Computed values

At the LAK + Landauer transport level, Mn on Si sites of the (113) twin boundary in the C54 polymorph of TiSi2 (solute coverage 2.79 nm⁻², axes a < b < c) (remark: the same calculation in r2SCAN missed its lab check on pure metals' clean boundaries; the solute changed the boundary's structure; may not be converged) shows an additional specific resistance due to the solute of 0.3 fΩ m², an areal resistance of 1.96 fΩ m², an average electron reflection coefficient of 54.2 % and an area-normalized Landauer conductance of 0.2765 ×10¹⁵ S/m².